DFT results

We ran r²SCAN+rVV10 on rev-vdW-DF2 geometries on an ordered monolayer of the thiol C10H5F17S (R-SH → RS* + H*, R = 1H,1H,2H,2H-perfluorodecyl, H* on a surface anion) on pristine (110) surface of rutile GeO2 (grafting density 2.8 molecules/nm², 1 per simulation cell) (remark: not checked against measurements; sensitive to the slab's thickness) and found that its SAM formation energy per molecule vs the unfunctionalized surface and gas-phase precursor (negative if exothermic) is -2.45 eV.